First-principles data

hafnium diphosphate in P2_1, monoclinic was studied in HSE06 hybrid DFT, where its calculated band gap equals 7.34 eV.
Within r2SCAN+rVV10, LiSbO2 in C2/c, monoclinic is found to have a formation energy of -1.77 eV/atom.
Within r2SCAN+U, CuZnVO4 in R-3, rhombohedral (temperature: 300) is found to have a lattice thermal conductivity in its best direction at 300 K by the Boltzmann equation in r2SCAN+U of 0.94 W/(m K), a mean lattice thermal conductivity with one isotope of each element at 300 K by the Boltzmann equation in r2SCAN+U of 0.88 W/(m K), a share of the heat-carrying phonons' scattering that is by four-phonon collisions at 300 K by the Boltzmann equation in r2SCAN+U of 22.3 %, a free path beyond which half of the heat is carried at 300 K by the Boltzmann equation in r2SCAN+U of 9.5 nm, a lattice thermal conductivity along a at 300 K by the Boltzmann equation in r2SCAN+U of 0.84 W/(m K) and a lattice thermal conductivity along b at 300 K by the Boltzmann equation in r2SCAN+U of 0.84 W/(m K).
LiCuSn2Te2Se in R3m, rhombohedral was studied in HSE06 hybrid DFT, where its calculated least direct gap equals 0.78 eV and its density equals 5.88 g/cm³.